First-principles data

Formula  Space group  Method  net spin moment [μ_B/atom]
Sr2(BH4)I3  Pm, No. 6  r2SCAN  0.0
L12 TaIr3  Pm-3m  r2SCAN  0.0
Li2BaTa2O7  I4/mmm  r2SCAN  0.0
rocksalt LiH  -  r²SCAN+rVV10  0.0
Ba2CdSe3  Pnma, No. 62  r2SCAN  0.0
Zn4SI6  F-43m, No. 216  r²SCAN+rVV10  0.0
Li2Ge4Te5  P-3m1, No. 164  r²SCAN+rVV10  0.0
Mg2PdPt4Zn3  Pmmm, No. 47  r2SCAN  0.0
NaTa(BO3)2  R-3c, No. 167  r2SCAN  0.0
LuAlCO  P3m1, No. 156  r2SCAN  0.0
IClO4  C2/c, No. 15  r²SCAN+D4  0.0
Na4Al3Ti3O12Cl  P-43n  r2SCAN  0.0